According to r2SCAN-D4/SMD//B3LYP-D4, the aqueous cleavage of the Ti-N bond of Ti(OH)3-NHTi(OH)3 (a cluster model of the oxidised surface of a nitride of Ti) by OH⁻ (3 further explicit waters, etchant at 1 mol/L, hydrolysis) (remark: this method missed its lab check; the change with temperature is unreliable; the metal has fewer neighbors than in many solids, so may react far more easily than its film; the metal may hold too few waters; ωB97M-V's barriers on metals are below measured ones; forms with a further bridge, which can be much lower, were left out) has a log10 of the pseudo-first-order Eyring rate constant per bond in s⁻¹ at 80 °C and 1 mol/L etchant of 12.2.

According to ωB97M-V/C-PCM//B3LYP-D4, the cleavage of the Si–Ge bond by aqueous OH⁻ in the Si(GeH3)2(OH)-GeH3 cluster model of SiGe (with 3 extra explicit water molecules and 1 M etchant, via an associative route) (remark: this method missed its lab check; the change with temperature is unreliable; ωB97M-V's barriers for Ge and SiGe are far above those from measured etch rates) has a log10 of the pseudo-first-order Eyring rate constant per bond in s⁻¹ at 80 °C and 1 mol/L etchant of 5.3.

According to LC-ωPBE-D3(BJ)/SMD//B3LYP-D4, HBr-mediated Al–N bond scission in the AlN model cluster Al(OH)2(H2O)-NHAl(OH)2(H2O) in water (reactants plus 3 explicit H2O, preformed etchant complex conc. 1 M, direct non-adduct route) (remark: this method missed its lab check; the change with temperature is unreliable; the metal has fewer neighbors than in many solids, so may react far more easily than its film; the metal may hold too few waters; ωB97M-V's barriers on metals are below measured ones; forms with a further bridge, which can be much lower, were left out) has a log10 of the pseudo-first-order Eyring rate constant per bond in s⁻¹ at 80 °C and 1 mol/L preassociated etchant of 2.9.

At the ωB97M-V/C-PCM//B3LYP-D4 level, the aqueous cleavage of the Si-O bond of SiF3-OSi(OH)3 (a cluster model of SiO2) by NH3 (3 further explicit waters, etchant at 1 mol/L, associative path) (remark: this method missed its lab check; the change with temperature is unreliable) shows a log10 of the pseudo-first-order Eyring rate constant per bond in s⁻¹ at 80 °C and 1 mol/L etchant of 2.5.